First-principles data

Au₅Rh₂Ba₁₂ in No. 12 / r2SCAN / formation energy per atom: -0.5 eV per atom
Ca2Rh4GeSb3 in P-4m2 / r2SCAN / B_0: 113 GPa
Cs2Cd(SeO3)2 in R-3m / r2SCAN / effective hole mass parallel to the ab plane: 12 m_e / hole effective mass along the c axis: 4.5 m_e
GaInZnTe₂Se₂ in No. 5 / r²SCAN+rVV10 / E(VB) − E(VB−1): 0.16 eV
NpPbAg₂Br₈ in No. 2 / r²SCAN+U / average volume of silver atoms by Bader partitioning: 24.3 Å³ / average volume of lead atoms by Bader partitioning: 26.2 Å³ / average volume of neptunium atoms by Bader partitioning: 19.8 Å³ / average volume of bromine atoms by Bader partitioning: 38.5 Å³
CrCaO₃ in No. 62 / r²SCAN+U / average chromium spin moment with its induced spin polarisation included: 2 μ_B
RbAmW2O8 in C2/c / r2SCAN / valence-band separation E_v1 − E_v2 within the VBM spin channel: 0.04 eV
BaNbF6 in R-3m / r²SCAN shifted to the HSE06 gap / refractive index at 589 nm (E ⊥ c): 1.43 / n (E ∥ c, λ = 589 nm): 1.41